DFT results

According to GFN1-xTB (tight binding), SnGe7 [I-42m, no. 121] has a calculated energy separation between the highest filled and lowest empty states of 0.000 eV. According to DFT (PBEsol), N at the C position in tantalum carbide [F-43m, no. 216] (1 in every 16 substituted) (remark: doubtful: it includes the strain energy of another functional's geometry) has a substitution energy E_sub of -2.00 eV. According to HSE06 hybrid DFT, an isolated sheet of molybdenum disulfide has an EA of 4.01 eV. At the MACE-MPA-0+D3(BJ) (machine-learned potential) level, In2Al2P3As [Cm, no. 8] shows a volume of 23.4 Å³ per atom. According to HSE06@PBE, the (100) surface of Li3AgCl3Br [I4mm] (10.3 Å film) has an ionisation energy of 7.02 eV. At the PBE+D3 level, the (101) face of defect stannite zinc indium selenide (10.2 Å thick film) shows an EA of 4.65 eV. According to r2SCAN+D3(BJ), an isolated sheet of TaMoSe4 [Cm, no. 8] (1L nanosheet) has a density of electronic states g(E) within roughly 0.2 eV on either side of the Fermi level of 0.511 states/eV per atom. According to PBE+D3(BJ), Si at the Ga position (site 1 of 3) in Ga3AlN3P [P3m1, no. 156] (8.33% Si doping) has a density of electronic states g(E) within roughly 0.4 eV on either side of the Fermi level of 0.098 states/eV per atom. At the DFT-LDA level, a thin film exposing the (101) face of zinc thiogallate (thickness ≈ 9 Å, indices referred to the ordered cell) shows an EA of 4.49 eV. According to DFT (PBE), Ga3Al2PAs4 [Cm, no. 8] has a mean bond length at the Ga site for 4-fold coordination of 2.467 Å. According to r2SCAN meta-GGA, a neutral Al vacancy in LiAl [I41/amd] (under -0.75% of biaxial strain in the (001) plane, 32-atom cell) (remark: doubtful: the k-mesh, or the interpolation on it, may be too coarse) has a density of electronic states g(E) within roughly 0.4 eV on either side of the Fermi level of 0.162 states/eV per atom. At the r2SCAN meta-GGA level, a sheet of PtSeTe [P3m1] (1 layer) (remark: doubtful) shows an ionisation energy of 5.89 eV. At the HSE06@PBE level, the (10-10) face of AlGa5N6 [P31m, no. 157] (9.6 Å thick film) shows a calculated band-gap energy of 3.15 eV. According to DFT-LDA, an isolated sheet of ZrSeS2 [Pm, no. 6] (1L nanosheet) has a calculated band-gap energy of 0.76 eV. At the DFT (PBE) level, Sn at the Nb position in zeta-niobium pentoxide (1 in every 8 substituted) (remark: doubtful: the moment doesn't fit the electron count, so bands are partly filled on this k-mesh) shows a net μ_spin per cell of 0.750 Bohr magnetons and a max. atomic spin moment ms of 0.090 Bohr magnetons. According to r2SCAN meta-GGA, ZrScAg6 [P-6m2, no. 187] has a theoretical density of 8.792 g/cc, an average nearest-neighbor distance of 2.933 Å, an a of 5.995 Å, a cell length c of 4.754 Å and a mean bond length at the Ag site for 12-fold coordination of 2.966 Å.